When a 2D slab of Mo1 S1 Te1 in P$\bar{3}$m1 (thickness of 2 layers) is calculated with LDA, the energy of cleavage is 0.20 J/m^2.